Calculated properties

Within r²SCAN, LuNbCo4 (F-43m) (remark: doubtful: the cells may be in different spin or electronic states, so their differences needn't come from the stated change) is found to have an E_f of 0.01 eV/atom.

WPt4 (I4/m) was studied in r²SCAN-L (remark: doubtful: it includes the strain energy of another functional's geometry), where its E_f equals -0.23 eV/atom.